DFT results

Strontium at the potassium position in tetragonal KNaLi2S2 (space group P4mm, #99) (substituted fraction x = 1/4) was studied in r2SCAN+D3(BJ), where its substitution energy E_sub equals 0.8 eV.
The (11-20) surface of V3Ru4Zn (space group R-3m) (6.3 Å film) was studied in DFT (r2SCAN), where its average nearest-neighbor distance ⟨dNN⟩ equals 2.492 Å, its vertical distance between the film's topmost and bottommost nuclei equals 4.702 Å and its shortest interatomic distance d_min equals 2.413 Å.
Within DFT (PBEsol), cubic TiMnRuAl (110) (space group F-43m, #216) (6.3 Å thick film) is found to have a density of states within about 0.2 eV of the Fermi energy of 0.912 states/eV per atom, a degree of spin polarisation around EF of -23.09 % and a largest single-site spin moment (m_max) of 3.218 Bohr magnetons.
Within WC, orthorhombic CrZrTaC3 (010) (space group Imm2, #44) (4.5 Å thick film) is found to have a magnetic moment per atom of 0.4 μB/atom.
orthorhombic Ag2GeS2Te (010) (space group Imm2, #44) (5.9 Å thick film) was studied in DFT (r2SCAN), where its ionization potential equals 5.2 eV.
Within PET-OMAD-S (machine-learned potential), tetragonal BaAu2GaAl (space group I-4m2, #119) is found to have a min. optical phonon freq. at Γ (imag. as negative) of 62.30 cm^-1.
Within DFT (r2SCAN), the (11-20) surface of RbWCl6 (space group R-3m) (9.5 Å film) is found to have a workfunction of 5.3 eV.
Within r2SCAN+D3(BJ)-ATM, a neutral indium vacancy defect in double perovskite Sr2InSbO6 (40-atom supercell) is found to have a net spin magnetic moment per cell of 3 Bohr magnetons and a largest single-site spin moment (m_max) of 0.492 Bohr magnetons.
Within DFT-LDA, gold at the titanium position in anatase titania (space group I41/amd, #141) (substituted fraction x = 1/10) is found to have a calculated width of the largest electronic gap close to EF of 0.930 eV and a calculated energy gap between occupied and unoccupied states of 0.234 eV. When undoped TiO2 (anatase, I41/amd) is measured, the band gap is 3.2 eV (bulk).
Within DFT (r2SCAN), orthorhombic FrNa2Bi (010) (space group Pmmn, #59) (7.6 Å thick film) is found to have an electron affinity (EA) of 2.2 eV.
monoclinic Ga5P3As2 (010) (space group Cm, #8) (7.8 Å thick film) was studied in BEEF-vdW, where its ionization potential equals 5.5 eV.
Within MGGAC, tetragonal CaGa2Al2 (100) (space group P4/nmm, #129) (8.6 Å thick film) is found to have a workfunction of 4.0 eV.
Within DFT (PBEsol), zirconium at the strontium position in cubic strontium germanate (substituted fraction x = 1/8) is found to have a density of states within about 0.4 eV of the Fermi energy of 0.052 states/eV per atom.
A free-standing 2D crystal of rhombohedral LaFAt2 (space group R3m, #160) (4-layer stack) was studied in rVV10 (remark: doubtful: the result may have an error that comes from the set-up or the analysis), where its electron affinity (EA) equals 3.8 eV.
Within DFT-LDA, trigonal ZnGeTe (space group P3m1, #156) is found to have a density of states within about 0.4 eV of the Fermi energy of 0.380 states/eV per atom.
Within DFT (PBEsol), a neutral gold-on-scandium antisite defect (site 3 of 3) in orthorhombic Sc5Co2Au (space group Fmmm, #69) (32-atom supercell) is found to have a density of states within about 0.4 eV of the Fermi energy of 0.966 states/eV per atom.
monoclinic Sc2Zr3C4 (space group C2/m, #12) was studied in vdW-DF2, where its density of states within about 0.2 eV of the Fermi energy equals 0.439 states/eV per atom.
monoclinic sodium cyanamide (100) (space group C2/m, #12) (14.2 Å thick film) was studied in DFT-LDA, where its electron affinity (EA) equals 2.1 eV.
Within DFT (r2SCAN), Ti4VAl2C3 (space group R3m) is found to have an a of 3.031 Å and a c of 47.98 Å.
A neutral germanium-on-molybdenum antisite defect in tetragonal WMoGeSi3 (space group P4/mmm, #123) (pure-element reservoirs, 48-atom supercell) was studied in r2SCAN+D3(BJ), where its defect formation enthalpy ΔHf equals 6.0 eV.
hexagonal RbY2TlS4 (11-20) (space group P-6m2, #187) (8.0 Å thick film) was studied in HISS, where its calculated direct gap Eg,dir equals 3.493 eV.
Within PBEsol+DMFT, Ni substituting for Co in Co3CuS8 (space group R-3) (1 in 6) is found to have a largest screened d-shell local moment in the paramagnetic phase of 0.449 Bohr magnetons and a maximum instantaneous local moment of a d shell of 1.420 Bohr magnetons.
Within DFT (PBEsol), Nb substituting for Ru in Sr3CoRuO6 (space group R-3c) (1 in 4) is found to have a net spin magnetic moment per cell of 17 Bohr magnetons and a largest single-site spin moment (m_max) of 2.552 Bohr magnetons.
Within hybrid DFT (HSE06), trigonal MgZn2SSe2 (11-20) (space group P3m1, #156) (8.0 Å thick film) is found to have a surface energy σ of 0.4 J/m².
tetragonal Ti2NbCN2 (space group I4/mmm, #139) was studied in PET-MAD-S 1.6 (machine-learned potential), where its bulk modulus B0 equals 261 GPa.
hexagonal EuAg5 (space group P6/mmm, #191) was studied in DFT (PBEsol), where its density of states within about 0.4 eV of the Fermi energy equals 1.471 states/eV per atom, its degree of spin polarisation around EF equals 74.55 % and its largest single-site spin moment (m_max) equals 6.865 Bohr magnetons.
Germanium at the boron position in trigonal In2BNP2 (space group P3m1, #156) (substituted fraction x = 1/4) was studied in DFT (PBEsol), where its a equals 3.687 Å, its c equals 9.175 Å, its mean separation between the doped site and its nearest neighbour (NN) equals 1.916 Å and its per-atom volume change ΔV/V0 equals 4.688 %.
Within mBEEF, a neutral oxygen vacancy defect (site 3 of 12) in triclinic molybdenum(VI) oxide (space group P1, #1) (supercell size: 32 atoms, chemical potential limit: Mo-rich) (remark: doubtful: it includes the strain energy of another functional's geometry) is found to have a defect formation enthalpy ΔHf of 0.9 eV.
Antimony at the selenium position (next to 1 Cu and 1 Nb) in monoclinic KCu2NbSe4 (space group Pm, #6) (substituted fraction x = 1/16) was studied in PET-OMat-S (machine-learned potential), where its substitution energy E_sub equals 2.2 eV.
Cd substituting for Mg in Mg2HfPd9 (space group P4/mmm) (1 in 4) was studied in r2SCAN+SOC, where its substitution energy E_sub equals 0.7 eV.
Sr substituting for Ba in BaMgLaRuO6 (space group I-4) (1 in 4) was studied in DFT (PBEsol) (remark: not the ground state), where its substitution energy E_sub equals -0.2 eV.
Within DFT-LDA, Zn substituting for Ru (site 2 of 2) in 9R-BaRuO3 (space group R-3m) (1 in 6) (remark: doubtful: it includes the strain energy of another functional's geometry) is found to have a substitution energy E_sub of 0.1 eV.